Calculated properties

We ran r2SCAN+U on CoLi4F7 (#44) and found that its net magnetization is 0.0 Bohr magnetons per atom.